| crystal | symmetry | theory | result |
|---|---|---|---|
| Sr2MgP2 | Cmc21 | DD-r2SCANH with spin-orbit coupling | lowest direct band-to-band transition energy minus band gap in DD-r2SCANH 0.23 eV |
| Ag5BiSe4 | Cmc2_1, #36 | r2SCAN+D4 | formation energy per atom -0.18 eV per atom |